Computed values

(1 0 0)-oriented Co1 Si1 surface [P2_13], outer planes as cut: Co/Si/CoSi/Co at depths of 0.0/0.1/0.9/2.2 Å; rev-vdW-DF2 (remark: not checked against measurements); E_vac − E_F 4.79 eV; vs measured: Co1 Si1 (P213): work function 4.87 eV (polycrystal)
gaseous CI3, name: triiodomethyl radical; binary-encounter-Bethe (BEB) theory on Hartree-Fock orbitals with an ωB97M-V threshold (remark: not checked against measurements); maximum total electron ionization cross section σ_max 17.1 Å²; peak position of the electron-impact ionization cross section 56 eV
monoclinic P21/c ZrO2 with 3.12% cation-site Be doping and 1.56% of O sites vacant for charge compensation, Zr31BeO63 SQS supercell, one configuration, matched to the polar phase's (001) plane at 0% biaxial strain, own lowest-energy orientation; r2SCAN+rVV10; effective coordination number (ECN) of Be 3.0; mean bond distance of Be to its bonded neighbours 1.570 Å; effective coordination number (ECN) of Zr 6.6; mean bond distance of Zr to its bonded neighbours 2.139 Å; effective coordination number (ECN) of O 3.3; mean bond distance of O to its bonded neighbours 2.111 Å
dissociation of adsorbed SiH4 into adsorbed SiH3 and H on Cl-precovered Rh(111) (4.0 Cl atoms per nm²), lateral cell area: 1.01 nm²; harmonic transition-state theory on optB88-vdW//rev-vdW-DF2 (remark: the same calculation in rev-vdW-DF2 missed its lab check on clean surfaces' barriers; an adsorbed state may be short-lived; no saddle was found on the path; further bonds break past the saddle); log10 k_b (s⁻¹ per site, unit coverages) at 300 °C 1.0